First-principles data

With HSE06 on r2SCAN geometries, we obtain for a Ga atom (bonded to 4 O at 1.82 to 1.91 Å) in amorphous InGaZnO4 (defect-free, quenched sample 1) (remark: such values missed their lab check; a learned potential made the glass) a quadrupole coupling C_Q of ⁷¹Ga of 19.5 MHz.